Computed values

At the LAK on r²SCAN geometries level, an O atom (bonded to 1 In, 1 Ga and 1 Zn at 1.82 to 2.06 Å) in InGaZnO4 (amorphous, quench rate = 3 K/ps) (no defects, quench #2) (remark: such values missed their lab check; a learned potential made the glass) shows a ¹⁷O quadrupolar coupling constant C_Q of 3.39 MHz.